Simulation summary

GGA-PBEsol gives Al6 Mo1 Ti1 [C2/m] a density of states within about 0.4 eV of the Fermi level of 0.314 states/eV per atom.

GGA-PBE predicts that Ba3 O12 Sr1 Zr4 [Im$\bar{3}$m] has a volume of 15.0 Å³ per atom.